Simulation summary

the reaction H2O2* → 2 OH* on Mo(110) precovered with 8.9 Cl per nm², 1.12 nm² cell / harmonic transition-state theory on RPBE//rev-vdW-DF2 (remark: an adsorbed state may be short-lived; only a state on top of the layer, and a chemisorbed one may have been missed; the barrier may be too high, as the path starts above the reactants' lowest state; the layer rearranges into a higher form than its reference, and a lower one may exist; the saddle is mainly another motion than the bond's breaking; the reactant is unbound in this method, so this means little) / log10 kf(200 °C) in s⁻¹ -3.1 / log10 kf(300 °C) in s⁻¹ -0.6 / log10 kf(400 °C) in s⁻¹ 1.1
an extra H atom in amorphous TaC, in one cell, at the highest saddle of the easiest endless path, with nearby atoms C 1.76, Ta 1.83, Ta 1.92 Å away / r2SCAN meta-GGA (remark: a learned potential made the glass) / lowest (imaginary) vibrational frequency of H in the frozen host, of three modes 677 1/cm / H vibrational frequency (host atoms fixed, middle of three modes) 1002 1/cm / H vib. freq. (highest of 3, fixed host) 1494 1/cm
Zn diffusion along the coincidence interface between Cu (111) and the O-terminated (0001) face of α-quartz SiO2, periodic interface cell with 4:1 surface cells, 0° between the lattices, SiO2 strain 2.8% × 2.8% / RPBE (remark: the same calculation in r2SCAN missed its lab check; an idealized interface) / segregation energy relative to the most stable site in bulk Cu (negative = favourable) -0.14 eV
SiH2Cl2 on InP(100)(2×2) terminated by P dimers carrying one H per dimer, intact molecule, surface coverage 0.72 nm^-2 / r2SCAN+rVV10 (remark: at best metastable, as a reacted form is lower in r2SCAN+rVV10) / E_def(surface) 0.01 eV / adsorbate distortion energy 0.01 eV / interaction energy of adsorbate and substrate frozen in their adsorbed geometries -0.52 eV / dispersion component of the adsorption energy from the nonlocal correlation functional -0.30 eV / ZPE change on adsorption 0.01 eV / maximum harmonic frequency of the adsorbate 2299 1/cm
the aqueous cleavage of the Si-N bond of Si(OH)2F-NHSiH3 (a cluster model of silicon nitride) by two HF, 3 further explicit waters, etchant at 1 mol/L, its parts already together, associative path / ωB97M-V/SMD//B3LYP-D4 (remark: this method missed its lab check; the change with temperature is unreliable; ωB97M-V's Si-N barriers are far below those from measured etch rates) / largest free energy barrier at 80 °C measured from the reactants or any preceding minimum 50.3 kJ mol⁻¹ / log10 of the Eyring rate constant per bond (s⁻¹) at 80 °C and 1 M preassociated etchant 5.4
Ru2Al3 (space group I4/mmm, No. 139), bound C–vacancy pair, with the vacancy on the Al site,, symmetry-distinct Al site of lowest energy, 4 C–Ru and 1 C–Al contacts / r2SCAN+rVV10 on rescaled r2SCAN geometries (remark: not checked against measurements) / binding energy Eb between the vacancy and the C interstitial (zero-point vibrations omitted, positive if binding is favourable) 2.33 eV / trapping energy of interstitial carbon at the vacancy (positive if trapping is favourable, including r2SCAN zero-point energy) 2.35 eV
bare Cu2O(111), surface Cu atom (bonded to 2 H and O, and to B of the adsorbate; 0.5 Å below the adsorbate-free surface's top heavy atom) beside reacted B2H6 (rearranged), coverage 0.81 per nm² / r2SCAN ΔSCF on r2SCAN+rVV10 geometries (remark: its lab check passed, but had no case like this; another termination may be more stable; the surface is metastable, as it has a lower form; includes a rearrangement of the slab; its calibration, in a metal, may not carry over; other products may be lower; less sure for a transition metal in a compound) / Cu 2p3/2 binding energy (referenced to the vacuum level of the adsorbate-free surface, calibrated to one measured line) 937.88 eV
amorphous SiO2 with 4.1 OH per nm², band of the Si-O stretch of OH bonded to Si (mixed with the motion of the slab's own bonds; the lower in wavenumber of 2 such; one mode per cell) at the reacting site after the step O-H* + O-HfI3* → (O)2HfI2* + HI (earlier: HfI4 binds at O-H and loses I as HI), 1.5 nm² cell / rev-vdW-DF2 (remark: one small patch, and a learned potential made the glass; the product may have lower forms) / bond length averaged over the stretching bonds 1.636 Å
a-InGaZnO4 (cooling rate 270 K/ps), O atom (neighbours Ga at 1.87 Å (which has 4 O), Ga at 2.02 Å (5 O), In at 2.27 Å (6 O); 5.47 Å from the defect) at an O vacancy holding one H (charge 0; as H on metal; the missing O was bonded to 2 In, 1 Ga and 1 Zn; nearest metals Ga at 1.8 Å, Zn at 2.0 Å, In at 2.3 Å, In at 3.6 Å and In at 3.7 Å) / LAK on r2SCAN geometries (remark: a learned potential made the glass; this form is never the stable one in HSE06) / s-projected atomic spin population (PAW sphere) 0.009 electrons / p-orbital spin population in the atom's PAW sphere 0.056 electrons
the gas-phase dissociative ionization e⁻ + SbCl2(NEtMe) → SbCl2 + NEtMe⁺ (rearranged) + 2 e⁻ / CCSD(T)//ωB97X-D3(BJ) (remark: not checked against measurements) / thermochemical threshold Eth(0 K) 7.69 eV
ordered Ga0.25Al0.75P (space group P-43m, No. 215), Ag_Ga defect, chemically ordered alloy / r2SCAN with HSE06 band edges / highest thermodynamically stable charge state 1 e / lowest stable defect charge state -2 e
4H-SiC (space group P63mc), interstitial Ru, net spin 0 μB at charge 0 and 1 μB at charge -1 / r2SCAN meta-GGA (remark: one charge is never the lowest (negative U); such values missed their lab check) / luminescence band width at 0 K for capture of a hole by the defect with charge -1 0.26 eV
bond-breaking step HCOOH* → CHOH* + oxygen adatom on ruthenium (10-15) with a preadsorbed CO density of 8.9 nm⁻², supercell area of 1.35 nm² / harmonic transition-state theory on RPBE//rev-vdW-DF2 (remark: the barrier may be too high, as the path starts above the reactants' lowest state; the layer rearranges into a higher form than its reference, and a lower one may exist; the search may have missed a lower arrangement of the layer) / log10(reaction probability per collision from the gas) at 300 °C, site blocking by the layer ignored -23.8
β-Si3N4(0001) with OH and NH coverages of 6.0 and 6.0 nm⁻², etch step (*N)2(*NH)SiF + HF(g) → (*N)2SiF2···*NH2 (HF adding across the Si-N back bond (to *NH)), cell area 1.50 nm² / HSE06-D3(BJ)//r2SCAN+rVV10 (remark: not checked against measurements; the surface is metastable, as it has a lower form) / pre-reaction adsorption energy (negative = favorable) -0.56 eV
polar orthorhombic (Pca21) ZrO2 with La on 6.25% of the cation sites and F on 3.12% of the anion sites, stress-free, one quasi-random Zr30La2O62F2 cell, uniform polarization reversal through the tetragonal structure / HSE06 on r2SCAN+rVV10 geometries / calculated electronic band gap (at the transition state) 5.70 eV
Mn_Al at the CSL interface between Al3Sc(111) and wurtzite AlN(000-1) with N termination of the AlN, most energetically favourable site, 1 impurity atom per 1.16 nm², cell matching 4:13, misorientation 13.9°, strain on AlN 3.2%/3.2% / r2SCAN meta-GGA (remark: an idealized interface, with no sites tried inside the AlN) / solute-to-nearest-Al distance for the Mn solute 2.54 Å / solute-to-nearest-Sc distance for the Mn solute 2.85 Å / Bader charge of solute Mn -0.44 e / local magnetic moment of the Mn solute from Hirshfeld analysis 3.38 Bohr magnetons / manganese solute atomic volume from Voronoi analysis 17.0 Å³
6-atom Au cluster on hydroxylated monoclinic HfO2(-111), with 2.3 terminal OH and 2.3 bridging OH per nm², no chemical reaction with the support / HSE06+D3(BJ)//r2SCAN+rVV10 (remark: the same calculation in r2SCAN+rVV10 missed its lab check; rests on an intact structure that is metastable against reacting with the surface; the flat form isn't level) / energy difference between heaped or upright and flat-lying structures (former minus latter) 0.08 eV
rutile SnO2 (space group P42/mnm), Zn on Sn's site next to Zn on Sn's site, charge -3, spin 1/2, about Cs symmetry, nucleus: Sn with 6 O at 2.00 to 2.10 Å, 2.1 Å from the atom with the most spin / r2SCAN on HSE06 geometries (remark: the isotropic part lacks core polarization) / isotropic component of the tin-119 hyperfine tensor 238 MHz / anisotropic ¹¹⁹Sn hyperfine coupling constant b (A∥ = a + 2b) 8.60 MHz
reactant complex of the gas-phase ligand exchange Ir(EtCp)(CO)2 + AlCl3 → IrCl(CO)2 + Al(EtCp)Cl2, spin multiplicity 1 / ωB97X-D3(BJ) / molar entropy at 298 K and 1 bar referenced to the isolated reactants -187.8 J/(mol K) / bond length d_Ir–Al of the additional bond between the two reacting species 2.53 Å / MBO of the extra Ir–Al bond between the two reactants 0.57 / Hirshfeld fragment charge (first reactant) 0.49 e
rhombohedral LaAlO3 (space group R-3c), Pd migration by the interstitial mechanism, path: the lowest for long-range travel, charge +2 / r2SCAN meta-GGA (remark: not checked against measurements) / migration energy 3.46 eV
near-interface dangling-bond defect on a Si atom bonded to two other Si atoms and one O, in Al-doped HfO2/SiO2 on (001) silicon, 0.4 Å into the Si from interface 4, the lower (001) face of Si against SiO2, total charge 0, reaction: Si• + H2 → Si-H + H / HSE06 hybrid DFT (remark: one path at one site in one model; the released atom ends up bonded, not free; an end point may not be fully relaxed; this method missed its lab check) / backward barrier 0.94 eV
monoclinic zirconium dioxide (space group P21/c, No. 14), La_Zr–Sc_Zr, charge -1, spin 1/2, about C1 symmetry, nucleus: Zr with 7 O at 2.06 to 2.23 Å, 3.11 Å from the atom with the most spin / r2SCAN on HSE06 geometries (remark: this charge is never the stable one; the isotropic part is numerically unsure by about 3 MHz; the isotropic part lacks core polarization; in a test radical the isotropic part was over 25% off the all-electron value) / isotropic ⁹¹Zr HFCC 5.01 MHz
amorphous In-Ga-Zn oxide (In:Ga:Zn = 3:2:1), O atom (neighbours Ga at 1.81 Å (which has 4 O), Zn at 1.94 Å (3 O), In at 2.09 Å (5 O); 2.86 Å from the defect) at an O vacancy (charge 0; the missing O was bonded to 1 Ga and 3 Zn; nearest metals Zn at 1.6 Å, Ga at 1.7 Å, Zn at 2.3 Å, Zn at 2.5 Å and In at 3.2 Å) / HSE06 ΔSCF on r2SCAN geometries (remark: not checked against measurements; a learned potential made the glass) / ΔEB(O 1s) with respect to the pristine-film O average 0.12 eV
non-crystalline Ta45Si30C25, liquid-quenched / GGA-PBEsol (remark: some light atoms bonded to each other; a learned potential made the glass) / shortest C–C distance 1.40 Å / minimum C–Si pair distance r_min 1.79 Å / minimum C–Ta pair distance r_min 2.04 Å / shortest Si–Si distance 2.30 Å / minimum Si–Ta pair distance r_min 2.38 Å / shortest Ta–Ta distance 2.69 Å